DFT results

r2SCAN+rVV10 run on KAgI2 (potassium diiodoargentate) (Pna21) finished: magnetic moment = 0.00 μB per atom
r2SCAN+rVV10 run on AgRb2PS4 (Ibam) finished: volume = 27.4 Å³ per atom
DFT (PBE) run on Zr2NH (P3m1) finished: formation energy = -1.16 eV per atom
r2SCAN+rVV10 run on W2Te3S (R3m) finished: formation energy = -0.27 eV per atom
DFT (PBE) run on NaHF2 (sodium bifluoride) (I4/m) finished: shear modulus = 4.2 GPa, Young's modulus = 12 GPa
r2SCAN meta-GGA run on SeOF2 (seleninyl fluoride) (Ama2) finished: magnetic moment = 0.00 μB per atom
r2SCAN meta-GGA run on ZnRh2Te (Fm-3m) finished: density = 10.63 g/cm³, cohesive energy = 3.79 eV/atom, states at Fermi level = 0.898 per eV per atom
r2SCAN meta-GGA run on Cu3Cs2Se3 (P4/nmm) finished: magnetic moment = 0.00 μB per atom
HSE06 hybrid DFT run on RbBaBiHfO6 (F-43m) finished: calculated band gap = 2.83 eV
r2SCAN meta-GGA run on Ta2Pr3N6 (I4/mmm) finished: volume = 14.9 Å³ per atom
r2SCAN+U run on VFeSrO5 (C2/c) finished: calculated least direct gap = 2.21 eV
DFT (PBE) run on Cs4EuSi2Te6 (P1) finished: formation energy = -0.88 eV per atom
r2SCAN meta-GGA run on PdNiGe (P4/nmm) finished: volume = 13.5 Å³ per atom
r2SCAN+U run on CrSi2O5 (Imma) finished: calculated band gap = 3.49 eV
r2SCAN meta-GGA run on In3Ba3Ge20 (P42/mmc) finished: volume = 25.9 Å³ per atom
r2SCAN meta-GGA run on TiSeBr (Pm) finished: largest atomic moment = 0.89 μB, size of the spin polarisation at Fermi level = 100 %
r2SCANh run on Cs2SiS3 (C2/m) finished: calculated least direct gap = 4.08 eV, density = 3.21 g/cm³, energy above competing phases = -46 meV/atom
r2SCAN meta-GGA run on Mn5Rh4Te5 (I-4) finished: volume = 20.1 Å³ per atom
DFT (PBE) run on Gd3Rb2AsS4 (R3m) finished: calculated least direct gap = 0.57 eV
r2SCAN+U run on ReMnBr6 (P-31m) finished: volume = 32.0 Å³ per atom
DFT (PBE) run on skutterudite rhodium triantimonide finished: magnetic moment = 0.00 μB per atom
r2SCAN+rVV10 run on Rb2PdI6 (rubidium hexaiodopalladate) (Fm-3m) finished: density = 5.00 g/cm³, energy above competing phases = -10 meV/atom, cohesive energy = 2.53 eV/atom, states at Fermi level = 0.16 per eV per atom
r2SCAN meta-GGA run on RhAgTe4 (P21/c) finished: formation energy = -0.26 eV per atom
r2SCAN meta-GGA run on NiPd (R-3m) finished: formation energy = 0.08 eV per atom